LAK ΔSCF on r²SCAN geometries run on a-Ga-Zn-O (cation ratio Ga:Zn = 2:1), O atom (neighbours Ga at 1.83 Å (which has 4 O), Zn at 1.89 Å (4 O), Zn at 1.90 Å (4 O); 2.83 Å from the defect) at an O vacancy holding one H (charge +1; as H on metal; the missing O was bonded to 2 Ga and 1 Zn; nearest metals Ga at 1.7 Å, Zn at 3.0 Å, Ga at 3.0 Å, Ga at 3.2 Å and Ga at 3.5 Å) (remark: not checked against measurements; a learned potential made the glass; includes a lasting rearrangement of the glass; without the cell's charged background, about 0.2 eV higher per unit of positive charge) finished: O 1s chemical shift in binding energy, referenced to the average of all O sites in the defect-free film = -0.28 eV
DFT-HSE06 run on monoclinic HfO2 (space group P21/c), Ca on Hf's site next to N on O's site, charge 0, spin 1/2, on the O site with 3 Hf at a mean 2.08 Å, about C1 symmetry, nucleus: Hf with 6 O at 2.05 to 2.25 Å and 1 N at 2.40 Å, 2.4 Å from the atom with the most spin (remark: the isotropic part lacks core polarization) finished: isotropic component of the ¹⁷⁷Hf hyperfine tensor = -9.85 MHz, ¹⁷⁷Hf anisotropic hyperfine parameter b (A∥ = a + 2b) = 1.46 MHz
binary-encounter-Bethe (BEB) theory on Hartree-Fock orbitals with an ωB97M-V threshold run on gaseous MoO2Cl(OH), name: chloro(hydroxo)dioxomolybdenum (remark: not checked against measurements) finished: k_iz (Maxwellian, T_e = 2 eV) = 7.3e-17 m³/s, k_iz (Maxwellian, T_e = 3 eV) = 9.2e-16 m³/s, k_iz (Maxwellian, T_e = 5 eV) = 8.4e-15 m³/s
rev-vdW-DF2//r²SCAN+rVV10 run on otherwise clean AlN(10-10), reaction In(CH3)2* + H* → InCH3* + CH4(g) (elimination from an adsorbed fragment; the group's CH3 leaves with the other site's H) at two bonded surface atoms (Al-H and N-In(CH3)2), 1.23 nm² cell (remark: not checked against measurements; other bonds change too; the surface rearranged as it relaxed) finished: energy of reaction including desorption of the gaseous product = -0.63 eV, ΔE_rxn to the adsorbed products, prior to product desorption = -0.94 eV, energy of desorption of the volatile reaction product = 0.31 eV
PBE0-D3(BJ)//ωB97X-D3(BJ) run on an intermediate of the gas-phase ligand exchange SnCl2 + SiF4 → SnClF + SiClF3, singlet, with both the old and the new bonds (remark: not checked against measurements) finished: relative enthalpy at 298 K (vs. separated reactants) = 51.5 kJ mol⁻¹
DD-r²SCAN run on diamond cubic Si (space group Fd-3m), C on Si's site next to interstitial N, net spin 1 μB at charge 0 and 0 μB at charge -1 finished: configuration-coordinate difference ΔQ between the q = 0 and q = -1 equilibrium geometries = 1.22 amu^½ Å, maximum ionic displacement between the 0 and -1 charge states = 0.17 Å
LC-ωPBE-D3(BJ)/SMD//B3LYP-D4 with no outer waters run on aqueous conversion of [Mg(C4H3O6)(H2O)4]⁻ (octahedral, singlet, ligand bound by 1 alcohol O and 1 alcohol OH, protonated at coordinated alcohol O) to [Mg(C4H4O6)(OH)(H2O)2]⁻ (octahedral, singlet, ligand bound by 1 alcohol OH and 2 carboxyl O, protonated at alcohol O and coordinated alcohol O), balanced by liquid water; ligand, in any protonation state: L-tartrate (remark: not checked against measurements) finished: Gibbs energy change under standard-state conditions at 25 °C = -11.3 kJ mol⁻¹
RPBE on r²SCAN+rVV10 geometries run on ferroelectric Pca2_1 Hf₀.₅Zr₀.₅O₂(001) film sandwiched between Ti-terminated TiN(111) electrodes under short-circuit conditions, 8 cation planes thick, ordered alloy, rock-salt TiN strained to fit the film, abrupt single-domain model, polarization counted from cubic fluorite, with Sc in place of all the outermost cations and 1/2 O removed for each outermost cation at its top interface, polarized toward the top interface (remark: the same calculation in HSE06 missed its lab check; electrons in the film probably pin an interface's barrier; the film became distorted at an interface) finished: electron Schottky barrier height with polarization pointing away from the interface = 0.73 eV, electron barrier height for polarization directed toward the interface = 0.33 eV, Φ_p (P pointing away from the interface) = 3.41 eV, hole injection barrier at the electrode to which the polarization points = 3.81 eV
LC-ωPBE run on Ge•(Si₂Ge) dangling bond near the relaxed Si₀.₇₅Ge₀.₂₅(001)/SiO₂ boundary, 0.9 Å into the Si0.75Ge0.25 from interface 1, total charge 0, reaction: Ge• + HCl → Ge-Cl + H (remark: one path at one site in one model; the released atom ends up bonded, not free; an end point may not be fully relaxed; the climb out of an intermediate well exceeds this barrier; more than one step, with one saddle converged; the path dips below its start; not checked against measurements) finished: ΔE‡ (forward) = 0.46 eV
rev-vdW-DF2 run on Al(CH₃)₂Cl* → Al(CH₃)₂* + Cl* step on a θ-CuAl₂(101) slab with mixed Al/Cu termination (remark: this method puts whole depositions too far uphill) finished: reaction energy for separately adsorbed reactants and products = 0.12 eV
harmonic transition-state theory on RPBE//rev-vdW-DF2 run on reaction Ru(EtCp)(dmpd)* → Ru(cyclo[C(CH2CH3)CCHCHCH])(dmpd)* + H* on Ru(10-15) precovered with 5.9 CO per nm², 1.69 nm² cell, dmpd: 2,4-dimethylpentadienyl (remark: the barrier may be too high, as the path starts above the reactants' lowest state; may be too fast, as any rise to the separated fragments isn't counted; the reactant is unbound in this method, so this means little) finished: decadic logarithm of the forward rate coefficient in s⁻¹ at 200 °C = -2.4, decadic logarithm of the forward rate coefficient in s⁻¹ at 300 °C = 0.5, decadic logarithm of the forward rate coefficient in s⁻¹ at 400 °C = 2.5
LC-ωPBE-D3(BJ)/SMD//B3LYP-D4 with no outer waters run on uptake of one C₆H₆O₃ by aqueous [MoO₃(OH)]⁻ to form [MoO₃(C₆H₅O₃)(H₂O)]⁻, ligand, in any protonation state: maltolate (remark: not checked against measurements, and ωB97M-V/SMD's mean absolute error on binding constants is 9.3 log units) finished: log K at 25 °C = -2.2
DFT-HSE06 run on GaAl₃P₄ (space group #215), germanium atom occupying a gallium lattice site (Ge_Ga), alloy with ordered site occupancies (remark: a further charge may be stable; this method missed its lab check) finished: most positive thermodynamically stable charge state = 1 e, lowest stable defect charge state = 0.00 e
rev-vdW-DF2//r²SCAN+rVV10 run on (110) face of rutile TiO₂ without adsorbates, ligand transfer O* + Hhfac → O-H* + hfac*, which hands hfac to a top Ti atom (originally bonded to 5 O), A = 1.15 nm² per surface cell (remark: not checked against measurements; sensitive to the slab's thickness) finished: adsorption energy E_ads prior to reaction, with negative values for exothermic adsorption = -0.98 eV, E(product) − E(separated reactants) = -1.03 eV, ΔE_rxn from separated reactants to product, lowest-energy surface structure found = -1.78 eV
r²SCAN with semicore states run on amorphous InGaZnO_x (In/Ga/Zn molar ratio 3/1/1), O atom (bonded to 1 In and 2 Ga at 1.81 to 2.11 Å), quenched, defect-free, sample ID 6 (remark: such values missed their lab check; a learned potential made the glass) finished: nuclear quadrupole coupling constant C_Q of ¹⁷O = 5.47 MHz
r²SCAN+rVV10 run on Mo(110) (clean), band of the rock of CH3 bonded to N (mixed with the antisymmetric N-C stretch of CH3 bonded to N; the 4th highest in wavenumber of 4 such; one mode per cell) at the reacting site before the step NMe2* + H* → HNMe2 (earlier: HNMe2 dissociates at a bond to H), A_cell = 1.1 nm² finished: portion of the band attributable to the stated motion = 46 %